First-principles data

Ru(COD)(CO)3/N2H4 thermal ALD process for Ru on Ru(0001), doses: 10 Pa for 2 s then 100 Pa for 10 s, with 5 s purges, cod: 1,5-cyclooctadiene by a mean-field microkinetic model on RPBE//rev-vdW-DF2 (worse than guessing on published processes) (remark: this model missed its lab check; the model has no sink for the precursor's carbon, so any that stays limits growth; no growth of Ru; that may be false, as this functional puts deposition too far uphill; the cycles swing, perhaps falsely, and their mean is taken) -> net Ru growth per cycle at 400 °C 0.11 atoms/nm²